Task: estimate the PET-OMat-S (machine-learned potential) result for neutral antisite Te on the Se sublattice (Te_Se) (site 2 of 3) in trigonal Mo₄SSe₃Te₄ [#156] (48-atom host supercell, chemical potentials taken from the elemental phases) (remark: doubtful: it includes the strain energy of another functional's geometry).
Answer: formation energy 0.62 eV

Q: What does DFT (r2SCAN) give for rhombohedral GaAlSb₂ (gallium aluminum antimonide) [#160]?
A: The computed widest gap near the Fermi level is 0.700 eV and the computed gap between filled and empty levels is 0.700 eV.

Task: estimate the SevenNet-l3i5 (machine-learned potential) result for hexagonal Fe₃Rh₃SiGe₂ [#174].
Answer: elastic Debye temperature 306.2 K

Q: What does DFT (PBEsol) give for the neutral Al vacancy (V_Al) in tetragonal KAlF₄ (potassium aluminum tetrafluoride) [#127] (cell size N_atoms = 24)?
A: The computed widest gap near the Fermi level is 5.834 eV and the computed gap between filled and empty levels is 0.508 eV.

Q: What does mBJ give for a S dopant on a N site (S_N) in sinoite (disilicon dinitride oxide) (on 1 of 12 sublattice sites)?
A: The net spin moment of the cell is 1 μB and the largest spin moment on one atom is 0.282 μB.

Q: What does LAK give for a Sb dopant on a Se site (Sb_Se) (site 2 of 2) in monoclinic SnSSe [#5] (on 1 of 8 sublattice sites) (remark: doubtful: it includes the strain energy of another functional's geometry)?
A: The substitution energy is 1.97 eV.

Q: What does DFT (PBE) give for the orthorhombic SnSiO₄ (0 1 0) surface [#65] (15.9 Å thick)?
A: The electron affinity is 5.33 eV.

Q: What does DFT (LDA) give for the CaF2-type cobalt disilicide (1 1 0) surface (3.8 Å thick)?
A: The work function is 4.97 eV.
Experimentally, CoSi2 (Fm-3m) has a work function of 4.4 eV.